The reaction aniline → NHPh* + H* (by N-H scission, opening one of the surface's Si-O bonds) on α-cristobalite SiO2(101) with 4.9 NH2 per nm² (1.63 nm² cell) was studied in HSE06-D3(BJ)//r²SCAN+rVV10 (remark: not checked against measurements; the slab has a lower form; the surface is metastable, as it has a lower form), where its reaction energy (from the separated reactants to the adsorbed products) equals 0.73 eV.
Within rev-vdW-DF2 on r²SCAN+rVV10 geometries, one In atom on free-standing monolayer 1T-SnS2 with two S vacancies, one in each face and as close as they can be (remark: the same calculation in r2SCAN+rVV10 missed its lab check) is found to have a binding energy (at its deepest site, against the free atom, positive if bound) of 2.29 eV, an energy relative to the free atom (at the transition state for passing through) of -0.48 eV, an energy relative to an adatom on the pristine sheet (at its deepest site) of 0.10 eV and an energy relative to an adatom on the pristine sheet (at the transition state for passing through) of 1.92 eV.
CH3 on Pt(111) was studied in RPBE//rev-vdW-DF2 (remark: the same calculation in rev-vdW-DF2 missed its lab check), where its adsorption energy (negative if bound) equals -1.75 eV and its formation energy (against CH4(g) and H2(g)) equals 0.62 eV.
the aqueous conversion of [Cd(H2O2)(OH)2(H2O)2] (distorted square pyramidal, singlet, ligand bound by 1 OH, protonated at O and coordinated O) to [Cd(HO2)(OH)(H2O)3] (square pyramidal, singlet, ligand bound by 1 O, protonated at O) (balanced by liquid water; ligand, in any protonation state: peroxide) was studied in LC-ωPBE-D3(BJ)/SMD//B3LYP-D4 with no outer waters (remark: not checked against measurements), where its standard Gibbs energy change at 25 °C equals 1.3 kJ/mol.